Calculated properties

| crystal | space group | theory | result |
|---|---|---|---|
| Ni2Si | Pmmn, #59 | r²SCAN | spectral width of the indefinite-permittivity range 0.00 eV; average imaginary part of the interband relative permittivity (800–2500 nm) 33 |
| As4CoFe3 | Pm, #6 | r²SCAN | elastic modulus c44 78.1 GPa; elastic modulus c55 105 GPa; elastic modulus c66 109 GPa; elastic modulus c15 -5.6 GPa; elastic modulus c25 -1.4 GPa; elastic modulus c35 -0.9 GPa |
| InPd4Zn8 | Pmm2, #25 | r²SCAN | unscreened Drude ħω_p 5.99 eV; minimum unscreened plasma energy over polarizations 4.78 eV; lowest-energy plasmon 12.29 eV; plasmonic figure of merit −ε′/ε″ at 633 nm 0.99; solar absorptance α_s (opaque) 27 %; luminous transmittance of a 10 nm thick film 31 % |
| IrTi | Pm-3m, #221 | r²SCAN | imaginary part of the interband dielectric function at 3 eV 23; imaginary part of the interband dielectric function at 5 eV 15 |
| CaGa2Ir2 | P4/nmm, #129 | r²SCAN | nearest-neighbour Ir–Ga distance 2.47 angstrom; nearest-neighbour Ca–Ga distance 3.20 angstrom |
| Ba3Sr3AuZn2 | Imm2 | r²SCAN | average partial charge on barium by Bader partitioning 0.94 e; average partial charge on strontium by Bader partitioning 1.05 e; average partial charge on gold by Bader partitioning -2.41 e; average partial charge on zinc by Bader partitioning -1.77 e |
| F5GeMnNa | C2/c, #15 | r2SCAN+U | effective mass of holes at 15° to the ab-plane normal 7.4 m0; effective hole mass along a direction 15° from the a axis 12 m0; b-axis hole effective mass 14 m0 |
| CdLiO4P | Pna2_1, #33 | r²SCAN | V_zz at the Li nucleus 0.051 ×10²¹ V/m²; asymmetry parameter η of the Li EFG tensor 0.82; Li quadrupolar coupling magnitude 0.049 MHz; highest nuclear quadrupole resonance frequency of lithium 0.027 MHz; V_zz at the Cd nucleus 6.80 ×10²¹ V/m²; asymmetry parameter η of the Cd EFG tensor 0.42 |
| In2S4Sn | Cmcm, #63 | r²SCAN | n(S 3p) per atom summed over filled states 4.7; DOS-weighted average of E − E_VBM over occupied S 3p states -2.91 eV |
| VFe2Al5 | I4/mmm | r²SCAN | mean Bader basin volume V_Bader of V 14.9 Å^3; mean Bader basin volume V_Bader of Fe 16.8 Å^3; mean Bader basin volume V_Bader of Al 12.1 Å^3 |
| BiCl6Cu2K | R-3, #148 | r2SCAN+rVV10 | calculated minimum direct band gap 2.27 eV; calculated energy gap including spin-orbit interaction 1.47 eV |
| Ir3La7 | P6_3mc, #186 | r²SCAN | E_form -0.64 eV/atom |